Task: estimate the RPBE result for Cu₂InAlO₄ (P3̄m1, no. 164).
Answer: mean electron mass 0.51 m_e

Task: estimate the PBE+D3(BJ) result for Al₃PAsSb (Cm, no. 8) (remark: doubtful).
Answer: mean electron mass 0.33 m_e

Q: What does DFT-PBEsol give for CsRbCa₂I₆ (P4/mmm, no. 123)?
A: The mean electron mass is 0.48 m_e.

Q: What does DFT-PBE give for PbCd₃Se₂Te₂ (Pm, no. 6)?
A: The mean electron mass is 0.29 m_e.

Q: What does rev-vdW-DF2 give for W2Mo2S7Te (P3m1) (remark: doubtful: the gap is so narrow that the bands may be inverted)?
A: The mean electron mass is 0.68 m_e.

Task: estimate the vdW-DF-cx result for LiBiO₃ (R3̄, no. 148).
Answer: mean electron mass 0.31 m_e

Q: What does DFT-PBE give for Pb₇S₄Se₃ (R3̄m, no. 166) (+2.25% uniaxial deformation along [0001], cell otherwise fixed)?
A: The mean electron mass is 0.15 m_e.

Task: estimate the PBE+D3(BJ) result for TiSn₂S₆ (P3̄m1, no. 164) (-0.8% (0001) biaxial strain).
Answer: mean electron mass 0.94 m_e

Task: estimate the DFT-PBEsol result for MgTiO₃ (C2/m, no. 12) (remark: doubtful).
Answer: mean electron mass 5.03 m_e

Q: What does DFT-PBE give for HfTiO₄ (Pmn2₁, no. 31) (under 2 GPa pressure) (remark: doubtful)?
A: The mean electron mass is 1.66 m_e.

Q: What does PBE+D4 give for BiSbSe₃ (Cc, no. 9) (remark: doubtful: the gap is so narrow that the bands may be inverted)?
A: The mean electron mass is 0.50 m_e.

Q: What does DFT-PBEsol give for MgScTe₂I (I4̄m2, no. 119)?
A: The mean electron mass is 0.64 m_e.

Task: estimate the DFT (r2SCAN) result for a sheet of AlIn4GaTe3Se3.
Answer: mean electron mass 0.17 m_e

Task: estimate the DFT (r2SCAN) result for C3Si2 (R3m) (+0.5% biaxial strain in the (0001) plane).
Answer: mean electron mass 0.41 m_e

Q: What does PBE+D3(BJ) give for WMoS₄ (P6̄m2, no. 187) (+3% (0001) biaxial strain)?
A: The mean electron mass is 0.60 m_e.

Task: estimate the DFT (LDA) result for Cs2HgCl4 (P21) (remark: doubtful: it relaxed to a cell whose proportions differ from the given one's by over 8%).
Answer: mean electron mass 0.47 m_e

Q: What does r²SCAN+D3(BJ) give for orthorhombic SiSe₂ (Ibam, no. 72) (-0.5% (100) biaxial strain)?
A: The mean electron mass is 0.67 m_e.

Task: estimate the DFT-PBE result for Y₂Sc₃GaN₆ (Cm, no. 8).
Answer: mean electron mass 0.27 m_e

Q: What does DFT-PBEsol give for HfO2 (P42/nmc)?
A: The mean electron mass is 0.85 m_e.

Task: estimate the DFT-PBEsol result for Ag₂TaNbO₆ (R3̄, no. 148).
Answer: mean electron mass 0.44 m_e

Q: What does vdW-DF-C09 give for AlGaHfMoO₈ (Cm, no. 8) (+2.4% (010) biaxial strain) (remark: doubtful)?
A: The mean electron mass is 2.19 m_e.

Task: estimate the DFT (r2SCAN) result for InB₂AlP₄ (Amm2, no. 38).
Answer: mean electron mass 0.50 m_e

Task: estimate the DFT-PBE result for KLiNb₂O₆ (R3, no. 146) (remark: doubtful).
Answer: mean electron mass 2.21 m_e

Task: estimate the DFT (LDA) result for GaAl₅P₆ (Cm, no. 8) (+2% (100) biaxial strain).
Answer: mean electron mass 0.35 m_e